WC run on CuGaNi2 (P4/mmm) finished: V/N = 11.4 Å³/atom
GLLB-SC run on cubic CsPbCl3 (Pm-3m), +3% uniaxial strain along [110], other dimensions held finished: calculated band-gap energy = 3.68 eV